At the r²SCAN level, the (130) surface plane of orthorhombic Zr4BN2 in Cmcm, #63 (remark: on (130), O next to Zr, H to B and Zr) shows a dissociative chemisorption energy of H2O with fragments on neighbouring sites at the r²SCAN level of -2.90 eV.

According to r²SCAN, L11 PdPt in R-3m, #166 has a volume per atom of 15.1 Å³ per atom.